Formula & Symmetry & Theory & B [GPa] \\
\hline
Na₂DyWO₄(PO₄) & Ibca, orthorhombic & r2SCAN meta-GGA & 64.9 \\